| Formula | Case | Method | Remark | Lattice thermal conductivity κL at 200 K [W/m·K] | Lattice thermal conductivity κL at 400 K [W/m·K] | Lattice thermal conductivity κL at 600 K [W/m·K] |
|---|---|---|---|---|---|---|
| 4H-SiC | Hf substituting for C (Hf_C), 4H polytype, hexagonal C site, charge state +2, Hf relaxed off-center, resembling a vacancy-interstitial pair, free-carrier scattering neglected, defect concentration 1×10²⁰ cm⁻³, directionally averaged | HSE06 (partly with r²SCAN force constants) + T-matrix and Boltzmann transport | the same calculation in r2SCAN missed its lab check on dopants that give free carriers; the defect's scattering is probably a little low; from a small supercell, whose images affect the defect strongly | 138 | 79.0 | 60.5 |